Simulation summary

SiMe2(NMe2)2 adsorbed on chlorinated rutile TiO2(110), with 2.6 terminal Cl and 2.6 bridging Cl per nm², molecularly adsorbed at 0.87 per nm²
functional: r²SCAN+rVV10
remark: the gap nearly closes, so it's sensitive to the cell and method
length of the shortest adsorbate-to-surface H-Ti bond: 2.60 Å
maximum change in Si–C bond length upon adsorption: -0.013 Å
maximum change in Si–N bond length upon adsorption: 0.011 Å